Computed values

When kesterite Ag2ZnGeS4 (I-4, #82) is calculated with DFT (r2SCAN) (remark: signs depend on the cell's orientation), the piezoelectric strain coefficient d14 is 16.6 pC/N, the piezoelectric strain coefficient d15 is -1.2 pC/N, the piezoelectric strain coefficient d31 is -1.1 pC/N and the piezoelectric strain coefficient d36 is 4.9 pC/N.